Compound & Space group & Theory & Shear modulus (Hill average) [GPa] & Young's modulus (Hill average) [GPa] & Poisson's ratio (Hill average) & Longitudinal speed of sound in a polycrystal [km/s] & Transverse speed of sound in a polycrystal [km/s] & Elastic Debye temperature [K] \\
\hline
W2NbC3 & Immm & PET-OMAD-S (machine-learned potential) & 148.2 & 386.7 & 0.305 & 6.360 & 3.368 & 511.4 \\